Calculated properties

Within DFT (PBE), Ga4Al4N7As in Pm is found to have a minimum first-shell coordination distance d_min of As of 2.269 angstrom and a longest As bond length in the first coordination shell of 2.325 angstrom. Within r2SCAN meta-GGA, As2MoP2W in #8 is found to have a minimum first-shell coordination distance d_min of As of 2.282 angstrom and a longest As bond length in the first coordination shell of 2.619 angstrom. Within DFT (PBEsol), Al3As3InN in #8 is found to have a minimum first-shell coordination distance d_min of As of 2.433 angstrom and a longest As bond length in the first coordination shell of 2.652 angstrom. Within DFT (PBE), As2Ga3In2P3 in #8 is found to have a minimum first-shell coordination distance d_min of As of 2.491 angstrom and a longest As bond length in the first coordination shell of 2.665 angstrom.